tetragonal Zn₄TeSe₂S in P4̄2m, no. 111 was studied in GLLB-SC, where its hole mass (harmonic mean over directions) equals 0.273 m_e.
Within r2SCAN meta-GGA, tetragonal Ba₃SnO₅ in I4/mcm, no. 140 (remark: doubtful) is found to have a hole mass (harmonic mean over directions) of 1.248 m_e.
A sheet of PbSb2Te4 was studied in LAK, where its hole mass (harmonic mean over directions) equals 0.267 m_e.
Within DFT (PBEsol), monoclinic Mg₇CdS₄Te₂Se₂ in Pm, no. 6 is found to have a hole mass (harmonic mean over directions) of 0.507 m_e and an energy of mixing from Cd4S2TeSe and Mg4S2TeSe in the Pm structure of 4.492 meV/atom.
cubic MgZnGa₄O₈ in F4̄3m, no. 216 was studied in DFT (PBEsol), where its hole mass (harmonic mean over directions) equals 2.391 m_e, its shear modulus (Hill average) equals 79.43 GPa, its Young's modulus (Hill average) equals 207.9 GPa, its highest zone-centre vibration of the computed cell equals 681.4 cm⁻¹, its energy of mixing from ZnGa2O4 and MgGa2O4 in the Fd-3m structure equals -1.675 meV/atom and its Poisson's ratio (Hill average) equals 0.309.
A freestanding sheet of monoclinic Hf₂ZrTiS₈ in P2/m, no. 10 (N = 2 layers) was studied in PBE+D3(BJ), where its hole mass (harmonic mean over directions) equals 0.233 m_e.
triclinic HfTiZr₂O₈ in P1, no. 1 was studied in r2SCAN meta-GGA (remark: doubtful), where its hole mass (harmonic mean over directions) equals 2.551 m_e.
Within PBE+D3(BJ), Zn4Si3GeN8 in P1 (remark: doubtful) is found to have a hole mass (harmonic mean over directions) of 1.372 m_e.
trigonal In₃AlGa₂P₃As₃ in P31m, no. 157 was studied in r2SCAN meta-GGA, where its hole mass (harmonic mean over directions) equals 0.187 m_e, its shear modulus (Hill average) equals 37.87 GPa, its Young's modulus (Hill average) equals 96.02 GPa, its highest zone-centre vibration of the computed cell equals 361.6 cm⁻¹, its Poisson's ratio (Hill average) equals 0.268 and its Vickers hardness (empirical estimate) equals 5.719 GPa.
tetragonal CaZnCd₂O₄ in P4̄2m, no. 111 was studied in r2SCAN meta-GGA, where its hole mass (harmonic mean over directions) equals 2.308 m_e and its energy of mixing from ZnCd3O4 and Ca3ZnO4 in the P-43m structure equals -18.19 meV/atom.
Within DFT (PBE), monoclinic Ge₂SSe in P2₁/m, no. 11 is found to have a hole mass (harmonic mean over directions) of 0.480 m_e.
MnFeS2O8 in C2/m was studied in PBE+U (remark: doubtful), where its hole mass (harmonic mean over directions) equals 7.339 m_e.
LaOI in P4/nmm was studied in vdW-DF-cx, where its hole mass (harmonic mean over directions) equals 0.708 m_e.
Within LDA+U, tetragonal Ba₂MoWO₈ in I4̄, no. 82 (remark: doubtful) is found to have a hole mass (harmonic mean over directions) of 2.677 m_e.
Within vdW-DF-C09, RbBaI3 in Pnma is found to have a hole mass (harmonic mean over directions) of 0.943 m_e.
monoclinic InGa₃Se₄ in P2₁/m, no. 11 was studied in PBE+D3(BJ), where its hole mass (harmonic mean over directions) equals 0.191 m_e, its shear modulus (Hill average) equals 17.28 GPa, its Young's modulus (Hill average) equals 43.37 GPa and its Poisson's ratio (Hill average) equals 0.255.
tetragonal BaTeO₄ in I4₁/a, no. 88 was studied in DFT (PBEsol) (remark: doubtful), where its hole mass (harmonic mean over directions) equals 3.041 m_e.
trigonal InGaSe₂ in P3̄m1, no. 164 was studied in PBE+D3(BJ), where its hole mass (harmonic mean over directions) equals 0.146 m_e, its shear modulus (Hill average) equals 16.51 GPa, its Young's modulus (Hill average) equals 41.68 GPa, its elastic constant C11 equals 75.42 GPa and its elastic constant C12 equals 22.58 GPa.
Within rev-vdW-DF2, a sheet of WS2 in P63/mmc (3 layers) is found to have a hole mass (harmonic mean over directions) of 0.758 m_e.
Within DFT-LDA, a sheet of MgSn2GeO4 in Pm (1 layer) is found to have a hole mass (harmonic mean over directions) of 3.889 m_e.
Within optB88-vdW, Sn4HfGe3N8 in Pm is found to have a hole mass (harmonic mean over directions) of 0.631 m_e and an energy of mixing from SnGeN2 and SnHfN2 in the Ima2 structure of -0.220 meV/atom.
Within DFT-LDA, YCoO3 in R-3c (remark: doubtful: the gap is so narrow that the bands may be inverted) is found to have a hole mass (harmonic mean over directions) of 2.347 m_e.
Within PBE+D3(BJ), monoclinic SnSSe in Cm, no. 8 is found to have a hole mass (harmonic mean over directions) of 0.595 m_e.
trigonal Zn₂AsI in P3m1, no. 156 was studied in DFT (PBE), where its hole mass (harmonic mean over directions) equals 0.151 m_e.
Within PW91, rhombohedral Y₄HfZr₃O₁₄ in R3̄m, no. 166 (remark: doubtful) is found to have a hole mass (harmonic mean over directions) of 0.920 m_e.
Within DFT (PBEsol), monoclinic Al₅InP₂As₃Sb in Cm, no. 8 (remark: doubtful) is found to have a hole mass (harmonic mean over directions) of 0.227 m_e.
A freestanding sheet of 3R-MoSe₂ in R3m, no. 160 (N = 3 layers) was studied in PBE+D3(BJ), where its hole mass (harmonic mean over directions) equals 0.949 m_e.
Within revTPSS, Ga2TeSe in P63mc is found to have a hole mass (harmonic mean over directions) of 0.272 m_e.
Within DFT (PBEsol), InGa2Al3P6 in P1 is found to have a hole mass (harmonic mean over directions) of 0.266 m_e.
Within DFT (PBE), pyrochlore-type La₂Zr₂O₇ (remark: doubtful) is found to have a hole mass (harmonic mean over directions) of 0.811 m_e.
Within r2SCAN meta-GGA, zircon-type CaCrO₄ is found to have a hole mass (harmonic mean over directions) of 4.654 m_e.
Within revPBE, BiScSTe2 in R3m is found to have a hole mass (harmonic mean over directions) of 0.134 m_e.